| formula | functional | remark | result |
|---|---|---|---|
| scandium arsenide/c-BN (110) stack | r²SCAN | - | specific interfacial energy 2.89 J/m2 |
| amorphous B0.7Sc0.3O1.5 on 4H-SiC | dielectric-dependent PBE0 | a learned potential made the glass | calculated band gap of the dielectric 8.233 eV |
| β-Al1.25In0.5Ga0.25O3–β-Ga1.5Al0.5O3 heterointerface on a (001) β-Ga2O3 substrate | a dielectric-dependent hybrid + SOC | - | conduction-band offset (β-Ga1.5Al0.5O3 minus β-Al1.25In0.5Ga0.25O3) -0.094 eV; calculated band gap Eg of β-Al1.25In0.5Ga0.25O3 5.597 eV; calculated band gap Eg of β-Ga1.5Al0.5O3 5.391 eV |
| a-Y0.7Hf0.3ON0.43–4H-SiC interface | r2SCAN with hybrid band edges | a learned potential made the glass | valence-band offset ΔEv (hole barrier) 1.126 eV |
| calcium hexafluoroplatinate (01-12) with a hexagonal carbon (0001) overlayer | r2SCAN+rVV10 with HSE06 band edges | this method failed a lab check: a barrier's change between two metals on one substrate | electron injection barrier 0.66 eV; hole injection barrier 3.99 eV |
| NiGa on CdTe(001) | r2SCAN with HSE06 band edges | this method failed a lab check: a barrier's change between two contacts on one III–V crystal; this method failed a lab check: a barrier's change between two nitrides or other such compounds on Si or Ge | electron injection barrier 0.93 eV; hole injection barrier 0.32 eV |
| P4/mmm TiAl(110) on Fd-3m ZnAl2O4(100) | r2SCAN+rVV10 with HSE06 band edges | this method failed a lab check: a barrier's change between two metals on one substrate | electron injection barrier 2.28 eV; hole injection barrier 3.76 eV |
| YMg (100)/silica (101) (P4_32_12) interface | r2SCAN+rVV10 | - | d_min (film–substrate) 2.24 Å; interface dipole -0.98 eV |
| BaCu4S3 (011) on top of indium monosulfide (010) | r2SCAN+rVV10 with HSE06 band edges | - | valence-band offset (BaCu4S3 minus InS) 1.06 eV; conduction-band offset (BaCu4S3 minus InS) 0.04 eV |
| bismuth (0001) coating on rhombohedral trifluoride-type aluminum fluoride (11−20) | r2SCAN+rVV10 | - | interface distance d_int 1.99 Å |
| titanium silicon carbide/zinc selenide (001) stack | r2SCAN with HSE06 band edges | this method failed a lab check: a barrier's change between two contacts on one III–V crystal; this method failed a lab check: a barrier's change between two nitrides or other such compounds on Si or Ge | electron injection barrier 0.92 eV; hole injection barrier 1.37 eV |
| ThCu2P2 (0001)/lead bromide (001) interface | r2SCAN+rVV10 | - | ideal work of separation (W_sep) 0.41 J/m2; d_min (film–substrate) 2.65 Å; interface dipole 0.53 eV |